DFT results

Within HSE06, cubic InN is found to have a calculated energy gap of 0.56 eV. As measured, it has a band gap of 0.61 eV (zincblende, direct).

Within optB88-vdW, tetragonal Ag2Ba2SeTeF2 in #99 ((100) biaxial strain, ε = +3%) is found to have a calculated energy gap of 0.99 eV.

Within GFN1-xTB (tight binding), orthorhombic SiC in #65 (P = 2 GPa) is found to have a calculated energy gap of 0.00 eV. Experiment gives SiC (6H, P63mc) at ambient pressure a band gap of 3.0 eV (298 K).

orthorhombic PtRhRuNb in #47 was studied in r2SCAN-L, where its calculated energy gap equals 0.00 eV.